Calculated properties

When the initial uptake of HfCl4 after the inhibitor aniline (100 Pa; a full layer wherever it stays) on bare Co(0001) versus amorphous SiO2 with 4.1 OH per nm² (precursor at 10 Pa) is calculated with transition-state theory on r2SCAN+rVV10 (no better than guessing on published processes) (remark: this method missed its lab check on sticking probabilities; first steps on ideal surfaces, not a film's selectivity; one patch of a glass that a learned potential made; the limits are for a further step that takes 1 s or no time; the slab has a lower form; this approach missed its lab check on selectivity; uptake on Co(0001) may be too high), the lower bound on the uptake rate on Co(0001) relative to that on SiO2 at 350 °C, as log10 is -2.1 and the upper limit of the log10 uptake-rate ratio Co(0001)/SiO2 at 350 °C is 0.0.